PtCo3Ga4 in R3, on the lattice of PtPd3Ga4 by r2SCAN → net magnetization 0.5 μB/atom
V$_5$Ni in P6$_3$/mmc, hexagonal, +5.4% shear, axes [1$\bar{1}$00] and [0001] by OFR2 → N(E) within ~0.4 eV of E$_F$ 1.185 states/eV per atom
TiSn$_2$S$_2$Te$_2$Se$_2$ in C2/m, monoclinic by r²SCAN+D3(BJ) (remark: doubtful: it includes the strain energy of another functional's geometry) → heat of formation -0.6 eV atom⁻¹
zinc sulfide in P3m1, trigonal, +1% isotropic strain within the (10$\bar{1}$0) plane by GW (G₀W₀@r²SCAN) → calculated E$_g$ 3.5 eV; vs measured: ZnS (sphalerite, F-43m): band gap 3.8 eV (p-type)
PbBeZn$_2$Se$_4$ in P3m1, trigonal by PBEsol → calculated minimum direct band gap 1.202 eV
Hf$_6$AlGaN$_2$ in Amm2, orthorhombic by r2SCAN → crystal density 12.12 g/cm³, avg. NN distance r$_{NN}$ 2.351 Å, a-axis lattice constant 8.754 Å, b 3.316 Å, lattice parameter c 11.29 Å, ⟨d⟩ from the Hf site to its 2 NNs 2.241 Å
MgErCu$_2$ in Fm$\bar{3}$m, cubic by r2SCAN (remark: not the ground state) → K$_0$ 75 GPa
In$_4$NP$_3$ in P3m1, trigonal by GFN1-xTB (tight binding) → Hill shear modulus 22.09 GPa, Young's modulus (Voigt–Reuss–Hill average) 59.52 GPa, elastic stiffness constant C$_{11}$ 98.44 GPa, elastic stiffness constant C$_{12}$ 49.46 GPa, elastic stiffness constant C$_{13}$ 43.00 GPa, elastic stiffness constant C$_{33}$ 118.4 GPa